formula  symmetry  system  theory  remark  defect formation enthalpy ΔHf [eV]
Ti5SiN8  I-4, #82  neutral hydrogen at an interstitial site (H_i), 28-atom cell, chemical potentials of the pure elements  revPBE  doubtful: it includes the strain energy of another functional's geometry  0.32
TiNbH4  R-3m, #166  neutral hydrogen vacancy (V_H) (4-fold site), 24-atom cell, chemical potentials of the pure elements  DFT (r2SCAN)  doubtful: it includes the strain energy of another functional's geometry  0.50
bismuth sodium titanate  R3, #146  neutral sodium-on-titanium antisite defect (Na_Ti) (6-fold site), 30-atom cell, chemical potentials of the pure elements  MACE-MPA-0 (machine-learned potential)  -  8.07
diamond (carbon)  -  neutral hydrogen at an interstitial site (H_i), 54-atom cell, chemical potentials of the pure elements  DFT-PBE  doubtful: it includes the strain energy of another functional's geometry  5.36